Computed values

KTiTe2 in Cm by r²SCAN+rVV10 → calculated density 4.79 g/cm^3, energy above the lowest-energy combination of other phases 4 meV/atom, E$_{coh}$ 3.75 eV per atom
SnGaZnSb$_3$ in #9 by r²SCAN+rVV10 → atomic volume 30.2 Å³ per atom
MgAlSb in P3 by r²SCAN+rVV10 → magnetic moment per atom 0.00 μ_B/atom
RbB$_2$F$_7$ in #1 by r2SCAN → atomic volume 14.3 Å³ per atom